DFT-PBEsol run on InAuRa2O4 (No. 123), +0.75% biaxial strain in the (110) plane finished: total energy per atom referenced to zero strain = 1.174 meV atom⁻¹, mean in-plane stress σ∥ (positive = tensile) = 1.319 GPa